## tetragonal Sr2TiSnO6 (space group I4/m)
PBE results
length of lattice vector a: 5.655 Å
cell parameter along the c axis: 8.117 Å